Simulation summary

With DFT-LDA, we obtain for Ni-site Cu (site 1 of 2) in Ni₂Ti₂Li₃O₈ (space group No. 12) (1-in-4 replacement) (remark: doubtful: the moment doesn't fit the electron count, so bands are partly filled on this k-mesh) a net spin magnetic moment per cell of 4.706 μB and a highest spin moment of any atom of 1.396 μB. With DFT (PBEsol), we obtain for a neutral vacant Zn site in ilmenite-type TiZnO₃ (space group No. 148) (cell size N_atoms = 40) a net spin magnetic moment per cell of 2 μB and a highest spin moment of any atom of 0.121 μB.